DFT results

SbGaSe2Te (space group C2/m), +1% biaxial strain in the (100) plane by DFT-LDA → electronic density of states near the Fermi level (within about 0.2 eV) 0.296 states/eV per atom
2H-ZnS, under uniaxial strain of +2.4% in the [11-20] direction, other dimensions fixed by PET-OMAD-S (machine-learned potential) → E<sub>strain</sub> 4.020 meV per atom, uniaxial stress σ (positive in tension) 2.756 GPa
Al<sub>2</sub>TaZr<sub>3</sub>C<sub>2</sub> (space group No. 156), +1.5% uniaxial strain parallel to [0001] by DFT (PBE) → atomic volume 16.7 Å³ per atom
CoFeB<sub>2</sub> (space group No. 119), +1% uniaxial strain parallel to [100] by DFT (PBEsol) → electronic density of states near the Fermi level (within about 0.2 eV) 0.567 states/eV per atom, DOS spin polarization near E<sub>F</sub> -44.04 %, largest atomic spin magnetic moment 1.497 μB, E<sub>strain</sub> 0.774 meV per atom, uniaxial stress σ (positive in tension) 3.154 GPa
Sn<sub>8</sub>AuPt (space group No. 21) by DFT (PBE) → bulk modulus B 54 GPa
C15 V<sub>2</sub>Zr (space group No. 227), -3.6% (001) biaxial strain by PET-OMAD-S (machine-learned potential) → E<sub>strain</sub> 7.514 meV per atom, direction-averaged in-plane stress σ<sub>ip</sub> (positive for tension) -3.775 GPa
InMoTa<sub>2</sub> (space group No. 225) by r2SCAN meta-GGA → Fermi-level density of states 1.468 states/eV per atom, avg. Fermi velocity v<sub>F</sub> 2.331 10⁵ m/s
Cd<sub>2</sub>AsCl (space group No. 156) by DFT (PBE) → bulk modulus B 25 GPa